Computed values

DFT (r2SCAN) run on intermetallic BaLa2Co [No. 164], (10-10) facet, 10.5 Å film finished: work function = 2.36 eV
r²SCAN+D3(BJ) run on aluminum gallium telluride Al5GaTe6 [No. 8] finished: bulk modulus = 25 GPa
DFT (PBEsol) run on intermetallic LaRhGa5 [No. 123], neutral La self-interstitial (La_i), 28-atom cell finished: density of states within about 0.4 eV of the Fermi level = 0.436 states/eV per atom
DFT (PBEsol) run on BaScAuTe3 [Cmcm] finished: lowest optical phonon at the zone centre (negative if imaginary) = -30.85 cm⁻¹